DFT results

Task: estimate the r2SCAN result for a gold-for-zinc substitution (Au_{Zn}) (11-fold site) in Zn₆Pt₄La (P6̄m2) (1 in 18).
Answer: density of electronic states g(E) within roughly 0.4 eV on either side of the Fermi level 0.348 states/eV per atom

Q: What does PET-MAD-S 1.6 (machine-learned potential) give for a neutral zinc-on-ruthenium antisite (Zn_{Ru}) (next to 6 Ru, 6 Si and 2 Zn) in ZnRu₆Si₅ (C2/m) (24-atom cell, from the pure elements)?
A: The defect formation enthalpy ΔHf is 1.65 eV.

Task: estimate the HSE06 result for LuSi2TaO8 (I-4m2).
Answer: lattice parameter a 6.623 angstrom and c-axis length 5.910 angstrom

Task: estimate the MS0 result for a neutral strontium vacancy defect (Vac_{Sr}) in NiSr₂PoO₆ (C2/m) (30-atom cell).
Answer: calculated gap between the highest occupied and lowest unoccupied levels 0.000 eV

Task: estimate the r2SCAN+D4 result for a 2D sheet of InSb₃STe₅ (Cm) (3 layers).
Answer: calculated minimum vertical band gap 0.456 eV

Task: estimate the PBEsol result for the (101̄0) surface of CuAu₂Sr (R3̄m) (5.1 Å film).
Answer: surface formation energy 0.96 J m⁻²

Task: estimate the SCAN result for Pb₂Sc₆S (P3̄m1).
Answer: density of electronic states g(E) within roughly 0.4 eV on either side of the Fermi level 1.086 states/eV per atom

Task: estimate the r2SCAN+rVV10 result for Ag substituting for Ta in KTaO3 (Pm-3m) (25% Ag) (remark: doubtful: the moment doesn't fit the electron count, so bands are partly filled on this k-mesh).
Answer: total magnetization of the cell 1.062 μB and largest on-site spin moment 0.168 μB